Simulation summary

a-In–Ga–Zn–O with cation ratio In:Ga:Zn = 3:2:1, O atom (bonded to 2 In and 1 Ga; 2.44 Å from the defect) at an O vacancy holding two H (charge 0; as two H on metals; the missing O was bonded to 1 In, 1 Ga and 1 Zn; nearest metals Ga at 1.8 Å, Zn at 1.9 Å, In at 2.2 Å, Ga at 3.2 Å and Ga at 3.5 Å) by r²SCAN (remark: not checked against measurements; a learned potential made the glass; with the core hole its sign may differ) => initial-state O 1s core-level binding energy shift relative to the O average in the defect-free film -0.07 eV, initial-state O 1s core-level shift (CLS) from the same atom's binding energy in the pristine structure -0.04 eV
glassy InGaZnO4, O atom (bonded to 3 In; 2.93 Å from the defect) at an O vacancy with one H 4.0 Å away (charge -1; as H on metal; the missing O was bonded to 1 In, 1 Ga and 1 Zn; the metals nearest to the vacant site are Ga at 1.4 Å, In at 1.7 Å, Zn at 2.2 Å, Zn at 3.3 Å and In at 3.5 Å) by r²SCAN (remark: not checked against measurements; a learned potential made the glass; metals trap two of the electrons, and in HSE06 such forms are almost never as stable as charge +1; without the cell's charged background, about 0.2 eV higher per unit of positive charge; with the core hole its sign may differ) => initial-state O 1s core-level binding energy shift relative to the O average in the defect-free film -0.36 eV, initial-state O 1s core-level shift (CLS) from the same atom's binding energy in the pristine structure 0.03 eV
amorphous In-Ga-Zn oxide (In:Ga:Zn = 5:1:6), O atom (bonded to 3 In; 3.16 Å from the defect) at an O vacancy holding one H (charge +1; as H on metal; the missing O was bonded to 2 In and 2 Zn; nearest metals Zn at 2.0 Å, In at 2.1 Å, In at 2.1 Å, Ga at 3.7 Å and Ga at 3.7 Å) by r²SCAN (remark: not checked against measurements; a learned potential made the glass; includes a lasting rearrangement of the glass; without the cell's charged background, about 0.2 eV higher per unit of positive charge; with the core hole its sign may differ) => initial-state O 1s core-level binding energy shift relative to the O average in the defect-free film -0.66 eV, initial-state O 1s core-level shift (CLS) from the same atom's binding energy in the pristine structure -0.14 eV
amorphous In-Zn-O with In:Zn = 5:1, O atom (of a hydroxyl; neighbours In at 2.26 Å (which has 6 O), In at 2.38 Å (6 O), In at 2.46 Å (6 O); H at 0.970 Å; 0.97 Å from the defect) at interstitial H (charge -1; as a hydroxyl; nearest metals In at 2.5 Å, In at 2.5 Å, In at 2.6 Å, In at 2.9 Å and In at 2.9 Å) by r²SCAN (remark: not checked against measurements; a learned potential made the glass; the structure isn't a minimum in HSE06; it may ionize in a larger cell; metals trap two of the electrons, and in HSE06 such forms are almost never as stable as charge +1; includes a lasting rearrangement of the glass; without the cell's charged background, about 0.2 eV higher per unit of positive charge; with the core hole its sign may differ) => initial-state O 1s core-level binding energy shift relative to the O average in the defect-free film 0.73 eV, initial-state O 1s core-level shift (CLS) from the same atom's binding energy in the pristine structure 0.77 eV